First-principles data

When HfNb3 (space group P-6m2, no. 187) is calculated with PET-OMAD-S (machine-learned potential), the frequency of the lowest Γ-point optical mode (negative values denote imaginary frequencies) is -88.42 1/cm.

When NaAgTe (space group P4/nmm, no. 129) is calculated with LDA, the frequency of the lowest Γ-point optical mode (negative values denote imaginary frequencies) is 40.09 1/cm.

We ran PET-OMat-S (machine-learned potential) on CdCuB4H16 (space group Cmm2, no. 35) and found that its frequency of the lowest Γ-point optical mode (negative values denote imaginary frequencies) is -242.6 1/cm.

When pyrochlore La2Ti2O7 (+1% biaxial strain in the (001) plane) is calculated with r2SCAN, the frequency of the lowest Γ-point optical mode (negative values denote imaginary frequencies) is -140.3 1/cm.

We ran PET-OMat-S (machine-learned potential) on AuCuSb2 (space group P-3m1, no. 164) and found that its frequency of the lowest Γ-point optical mode (negative values denote imaginary frequencies) is 64.96 1/cm.

When NiSi2 (space group Fm-3m, no. 225) (at 16 GPa) is calculated with rSCAN, the frequency of the lowest Γ-point optical mode (negative values denote imaginary frequencies) is 366.4 1/cm.

We ran SevenNet-l3i5+D3(BJ) (machine-learned potential) on ordered Cd0.5Zn0.5O (space group R3m, no. 160) (+1% biaxial strain in the (11-20) plane, other dimensions held) and found that its frequency of the lowest Γ-point optical mode (negative values denote imaginary frequencies) is 63.85 1/cm.

We ran PBE on AuGaSSe (space group I212121, no. 24) and found that its frequency of the lowest Γ-point optical mode (negative values denote imaginary frequencies) is -30.81 1/cm.

In the lab, unstrained AlN (P63mc) shows an electronic permittivity of 4.6. We ran PBEsol on AlN (+2% biaxial strain in the (0001) plane) and found that its frequency of the lowest Γ-point optical mode (negative values denote imaginary frequencies) is 243.3 1/cm and its orientationally averaged electronic relative permittivity ε_r,∞ is 4.620.

When NaAu (space group Fd-3m, no. 227) (on the lattice of NaIn) is calculated with PET-OMat-S (machine-learned potential), the frequency of the lowest Γ-point optical mode (negative values denote imaginary frequencies) is -33.80 1/cm.

When InB2N3 (space group Amm2, no. 38) is calculated with rVV10, the frequency of the lowest Γ-point optical mode (negative values denote imaginary frequencies) is -151.9 1/cm.

When Rb2SnO2 (space group P212121) (-1.5% biaxial strain in the (001) plane) is calculated with PET-OMat-S+D3(BJ) (machine-learned potential), the frequency of the lowest Γ-point optical mode (negative values denote imaginary frequencies) is 40.63 1/cm.

When PbZnTe2 (space group P-4m2, no. 115) (on the lattice of CdZnTe2) is calculated with LDA, the frequency of the lowest Γ-point optical mode (negative values denote imaginary frequencies) is -40.21 1/cm.

When In3GaAl2P6 (space group P3m1, no. 156) is calculated with PBEsol, the frequency of the lowest Γ-point optical mode (negative values denote imaginary frequencies) is 37.13 1/cm.

We ran PBEsol on Si (space group C2/m, no. 12) and found that its frequency of the lowest Γ-point optical mode (negative values denote imaginary frequencies) is 71.91 1/cm.

We ran AM05 on Mg3ZnSe4 (space group P-43m) and found that its frequency of the lowest Γ-point optical mode (negative values denote imaginary frequencies) is 78.83 1/cm.

We ran PBE on GaBNP (space group P3m1, no. 156) and found that its frequency of the lowest Γ-point optical mode (negative values denote imaginary frequencies) is 158.1 1/cm.

We ran PET-MAD-S 1.6 (machine-learned potential) on HfCrFe2 (space group P4/mmm, no. 123) (-3.6% uniaxial strain along [001]) and found that its frequency of the lowest Γ-point optical mode (negative values denote imaginary frequencies) is 93.30 1/cm.

When NbTaAl10 (space group P312) is calculated with PET-OMat-S (machine-learned potential), the frequency of the lowest Γ-point optical mode (negative values denote imaginary frequencies) is 127.2 1/cm.

We ran PET-OMAD-S (machine-learned potential) on In3Al3N4Sb2 (space group P3m1) and found that its frequency of the lowest Γ-point optical mode (negative values denote imaginary frequencies) is -30.89 1/cm.

When Sb3AlPAs3 (space group Pm) is calculated with PBE, the frequency of the lowest Γ-point optical mode (negative values denote imaginary frequencies) is 44.77 1/cm.

When ordered Sc0.75Al0.25N (space group Pmmm, no. 47) (+1.5% biaxial strain in the (100) plane, other dimensions held) is calculated with MACE-MPA-0 (machine-learned potential), the frequency of the lowest Γ-point optical mode (negative values denote imaginary frequencies) is -169.0 1/cm.

When Hg2CdSeTe2 (space group I-4m2) is calculated with SevenNet-l3i5 (machine-learned potential), the frequency of the lowest Γ-point optical mode (negative values denote imaginary frequencies) is 23.75 1/cm.

We ran PET-MAD-S 1.6 (machine-learned potential) on AuCuSn2 (space group P-3m1, no. 164) and found that its frequency of the lowest Γ-point optical mode (negative values denote imaginary frequencies) is 69.53 1/cm.